First-principles data

SCAN predicts that ZrSnSi2O8 [I-4] (SL with (m, n) = (1, 1)) has a median energy of optical excitations of 10.26 eV.

TASK predicts that GeS2 [P42/nmc] has a median energy of optical excitations of 7.262 eV.

SCAN predicts that perovskite SrGeO3 has a median energy of optical excitations of 9.962 eV.

hybrid DFT (HSE06) predicts that Zr2HfGeO8 [P-1] (2 + 2 superlattice) has a median energy of optical excitations of 10.44 eV.

hybrid DFT (HSE06) predicts that Cs2LaScCd2S6 [Amm2] (SL with (m, n) = (2, 2)) has a median energy of optical excitations of 7.032 eV.

DFT (PBEsol) gives ordered Sn0.5Ge0.5Se2 [P222_1] (SL with (m, n) = (4, 4)) a median energy of optical excitations of 4.224 eV.

LAK gives Sc2InAlN4 [Pm] a median energy of optical excitations of 6.559 eV.

MS0 gives GaVO4 [I-4] a median energy of optical excitations of 6.709 eV.

hybrid DFT (HSE06) predicts that MgZnC [P4/mmm] (SL with (m, n) = (4, 4)) has a median energy of optical excitations of 5.378 eV.

DFT (r2SCAN) gives TiSnO4 [P2/c] (1 + 1 superlattice) a median energy of optical excitations of 6.998 eV.

r2SCAN+D3(BJ) predicts that Mg2ZnAs2 [P3m1] has a median energy of optical excitations of 4.134 eV.

DFT (r2SCAN) gives Cu4Ge2TeSSe4 [Cm] (SL with (m, n) = (2, 2)) a median energy of optical excitations of 2.391 eV.

DFT (LDA) gives ordered Si0.5Ge0.5 [P2_1] (SL with (m, n) = (2, 2)) a median energy of optical excitations of 2.364 eV.

HSE06+BSE predicts that InSe [Pnnm] has a median energy of optical excitations of 3.533 eV.

revM11 gives LiScS2 [P3m1] a median energy of optical excitations of 12.19 eV.

hybrid DFT (HSE06) predicts that chalcopyrite CuAlS2 has a median energy of optical excitations of 7.846 eV.